low-density a-InGaZnO4 (ρ = 5.53 g/cm³), Zn atom (bonded to 4 O at 1.91 to 2.11 Å), undefected host, quenched structure no. 3 | LAK on r2SCAN geometries (remark: such values missed their lab check; a learned potential made the glass; the sign means little, as η is near 1) | quadrupole coupling C_Q of ⁶⁷Zn 22.2 MHz